DFT results

Calculations on ordered In0.25Ga0.75P0.5As0.5 [R3m, no. 160] with GGA-PBEsol (remark: doubtful) yield a κ_L,c(300 K) of 12.06 W/m-K.
With HSE, we obtain for Ba2LaBiO6 [C2/m, no. 12] a softest optical mode frequency at q = 0 (negative if unstable) of 53.26 cm⁻¹.